Within r2SCAN+rVV10, BaLaTe2 in R-3m is found to have an electronic density of states near the Fermi level (within about 0.2 eV) of 0.497 states/eV per atom and a mean Fermi speed of 5.132 10⁵ m/s.
The (100) surface of SrCu4Ga4 in I4/m (8.3 Å film) was studied in r2SCAN (remark: doubtful), where its electronic density of states near the Fermi level (within about 0.2 eV) equals 0.245 states/eV per atom.
Within r2SCAN+rVV10, the (10-11) surface of Co3Al4 in R-3m (10.2 Å film) is found to have an electronic density of states near the Fermi level (within about 0.2 eV) of 0.543 states/eV per atom, a degree of spin polarisation around E_F of -26.55 % and a maximum site-projected spin moment of 1.319 Bohr magnetons.
A slab model of the (001) surface of MgNiSc (about 8 Å thick (on the ordered crystal's own axes), with Zn for the outermost Mg) was studied in MS-PBEl, where its electronic density of states near the Fermi level (within about 0.2 eV) equals 0.831 states/eV per atom.
Within LDA, NbPd3Zr4 in P4/mmm is found to have an electronic density of states near the Fermi level (within about 0.2 eV) of 1.120 states/eV per atom.
Within r2SCAN, a (110) slab of FeRuSnZr in F-43m (4.4 Å film) is found to have an electronic density of states near the Fermi level (within about 0.2 eV) of 0.901 states/eV per atom, a degree of spin polarisation around E_F of -33.32 % and a maximum site-projected spin moment of 2.545 Bohr magnetons.
N4Ta2TiW in P3m1 was studied in HSE06, where its electronic density of states near the Fermi level (within about 0.2 eV) equals 0.160 states/eV per atom.
Within r2SCAN, a (11-20) slab of B2W in R-3m (11.7 Å film) is found to have an electronic density of states near the Fermi level (within about 0.2 eV) of 0.201 states/eV per atom.